## Sn(CH3)4 + HCOOH → Sn(HCOO)(CH3)3 + CH4 (gas-phase protonolysis)
transition-state theory with Eckart tunneling on ωB97M-V//ωB97X-D3(BJ) results
remark: this method missed its lab check on rates
common logarithm of the high-pressure limiting rate coefficient in cm³ molecule⁻¹ s⁻¹ at 100 °C: -28.3
common logarithm of the high-pressure limiting rate coefficient in cm³ molecule⁻¹ s⁻¹ at 200 °C: -25.4
common logarithm of the high-pressure limiting rate coefficient in cm³ molecule⁻¹ s⁻¹ at 300 °C: -23.4
common logarithm of the high-pressure limiting rate coefficient in cm³ molecule⁻¹ s⁻¹ at 400 °C: -21.9

## hydroxylated m-HfO2(-111) with terminal and bridging OH coverages of 2.3 and 2.3 nm⁻², C atom (in C12H30N4W; bonded to 3 H and N; C-N 1.48 Å) of reacted W(NtBu)2(NMe2)2 (turned into C12H31N4OW (with OH from the slab, on Hf and O)), 0.57 nm⁻² coverage
PBEsol ΔSCF on r²SCAN+rVV10 geometries results
remark: not checked against measurements; other products may be lower
ΔBE(C 1s) relative to C coordinated to 3 H and one N in gaseous W(NtBu)2(NMe2)2: -1.27 eV